Simulation summary

According to r²SCAN+U, FeCrVO7 (space group P63) has a formation energy per atom of -1.87 eV per atom.
At the r²SCAN level, NiP4Si (space group P21212, no. 18) (ISPIN = 1) shows a formation energy per atom of -0.28 eV per atom.
At the GGA-PBE level, Co2Ge2Zr (space group I4/mmm, no. 139) shows a formation energy per atom of -0.48 eV per atom.
According to GGA-PBE, bismuth oxide fluoride (space group R-3m, no. 166) has a formation energy per atom of -1.74 eV per atom.